hexagonal KBa2PCl2 (space group No. 194) was studied in HSE06, where its theoretical direct band gap equals 2.07 eV and its bandgap calculated with spin–orbit coupling (SOC) equals 2.06 eV.
Within HSE06, BaSm2O4 (space group Pnma) (remark: 4f levels left out) is found to have a theoretical direct band gap of 4.64 eV and a bandgap calculated with spin–orbit coupling (SOC) of 4.63 eV.
trigonal CoSc2AsI2 (space group No. 156) was studied in HSE06, where its theoretical direct band gap equals 1.54 eV and its bandgap calculated with spin–orbit coupling (SOC) equals 1.23 eV.
Within r2SCAN+rVV10, orthorhombic In4S3 (space group No. 58) is found to have a theoretical direct band gap of 0.77 eV.
Within HSE06, Ge2TeS (space group P21/c) is found to have a theoretical direct band gap of 1.13 eV and a bandgap calculated with spin–orbit coupling (SOC) of 1.09 eV.
Within HSE06, β-Ag2Te (space group P21/c) is found to have a theoretical direct band gap of 0.16 eV.
Cu6Mg3As4S12 (space group R3) was studied in HSE06, where its theoretical direct band gap equals 2.00 eV, its D_calc equals 3.75 g/cc and its formation energy with respect to competing phases equals 23 meV/atom.
MgCdS2 (space group P41212) was studied in HSE06, where its theoretical direct band gap equals 3.39 eV and its bandgap calculated with spin–orbit coupling (SOC) equals 3.37 eV.
Within PBE0, monoclinic MgAlBO4 (space group No. 11) is found to have a theoretical direct band gap of 7.96 eV, a D_calc of 3.49 g/cc and a formation energy with respect to competing phases of 26 meV/atom. In the lab, MgAlBO4 (sinhalite, Pnma) shows a density of 3.48 g/cm³ (single crystal, natural gem, some iron).
Ca3Al3Ge2TaO14 (space group P321) was studied in HSE06, where its theoretical direct band gap equals 6.13 eV, its bandgap calculated with spin–orbit coupling (SOC) equals 6.03 eV, its D_calc equals 4.42 g/cc and its formation energy with respect to competing phases equals 26 meV/atom.
trigonal FeAsO4 (space group No. 152) was studied in HSE06, where its theoretical direct band gap equals 4.51 eV, its D_calc equals 3.46 g/cc and its formation energy with respect to competing phases equals 5 meV/atom. In the lab, FeAsO4 (monoclinic, P21/c) shows a density of 4.32 g/cm³ (single crystal, specific gravity).
Within HSE06, tetragonal Zr2O3Se (space group No. 129) is found to have a theoretical direct band gap of 2.97 eV.
Within HSE06, rhombohedral MgHf2N3F (space group No. 166) is found to have a theoretical direct band gap of 2.95 eV and a bandgap calculated with spin–orbit coupling (SOC) of 2.19 eV.
Within HSE06, monoclinic Ca3MnN3 (space group No. 12) is found to have a theoretical direct band gap of 0.17 eV.
AlGeTe (space group P-3m1) was studied in HSE06, where its theoretical direct band gap equals 1.54 eV.
SrMn2N4 (space group I422) was studied in HSE06, where its theoretical direct band gap equals 1.71 eV.
Within HSE06, monoclinic AgAu2ScGa2O6 (space group No. 12) is found to have a theoretical direct band gap of 1.98 eV.
Within HSE06, rhombohedral Si5O(AsO4)6 (space group No. 148) is found to have a theoretical direct band gap of 5.81 eV.
monoclinic AgAuAl2O4 (space group No. 10) was studied in HSE06, where its theoretical direct band gap equals 2.74 eV and its bandgap calculated with spin–orbit coupling (SOC) equals 1.98 eV.
Within r2SCAN, trigonal TlAlW2O8 (space group No. 164) is found to have a theoretical direct band gap of 5.20 eV and a bandgap calculated with spin–orbit coupling (SOC) of 5.04 eV.
Within r2SCAN, orthorhombic B3AsO6 (space group No. 19) is found to have a theoretical direct band gap of 5.84 eV.
Within r2SCAN, cubic PbLa2S4 (space group No. 227) is found to have a theoretical direct band gap of 2.44 eV.
Within HSE06, rhombohedral SiB3N4 (space group No. 166) is found to have a theoretical direct band gap of 4.89 eV.
tetragonal TlPO3 (space group No. 114) was studied in HSE06, where its theoretical direct band gap equals 4.62 eV, its bandgap calculated with spin–orbit coupling (SOC) equals 4.32 eV, its D_calc equals 5.47 g/cc and its formation energy with respect to competing phases equals -112 meV/atom.
Within HSE06, cubic TiSnF6 (space group No. 225) is found to have a theoretical direct band gap of 3.92 eV and a bandgap calculated with spin–orbit coupling (SOC) of 3.91 eV.
rhombohedral ZnAlAsS (space group No. 160) was studied in HSE06, where its theoretical direct band gap equals 2.22 eV, its bandgap calculated with spin–orbit coupling (SOC) equals 2.12 eV, its D_calc equals 3.85 g/cc and its formation energy with respect to competing phases equals 2 meV/atom.
triclinic CuIn4SbF20 (space group No. 2) was studied in HSE06+D3, where its theoretical direct band gap equals 2.75 eV, its bandgap calculated with spin–orbit coupling (SOC) equals 2.75 eV, its D_calc equals 4.46 g/cc and its formation energy with respect to competing phases equals 20 meV/atom.
rhombohedral KNaIn2S4 (space group No. 166) was studied in HSE06, where its theoretical direct band gap equals 3.04 eV and its bandgap calculated with spin–orbit coupling (SOC) equals 2.95 eV.
orthorhombic SrTa2N4 (space group No. 62) was studied in HSE06, where its theoretical direct band gap equals 1.82 eV and its bandgap calculated with spin–orbit coupling (SOC) equals 1.80 eV.
rhombohedral Ac3Cu3P4 (space group No. 166) was studied in HSE06, where its theoretical direct band gap equals 0.37 eV and its bandgap calculated with spin–orbit coupling (SOC) equals 0.16 eV.
Within HSE06, rhombohedral P2Te3O14 (space group No. 166) is found to have a theoretical direct band gap of 2.70 eV.
hexagonal RbLaO(CO3) (space group No. 187) was studied in r2SCAN, where its theoretical direct band gap equals 3.71 eV.